Computed values

| formula | symmetry | system | method | calculated width of the largest electronic gap close to EF [eV] | calculated E_gap (HOMO-LUMO) [eV] | measured |
|---|---|---|---|---|---|---|
| chalcopyrite zinc silicon arsenide | - | - | HLE16 | 1.374 | 1.374 | band gap 1.7 eV (chalcopyrite, 298 K) |
| ordered Hg0.5Zn0.5S | Pmc21 | point defect Cd(Hg), 25% Cd doping | DSH | 2.216 | 2.216 | - |